DFT results

N12 run on Na3AsS4 [Pmn2_1, no. 31] finished: volume = 27 Å³ per atom
r2SCAN run on ZnCuSn2O6 [R3, no. 146] finished: volume = 11 Å³ per atom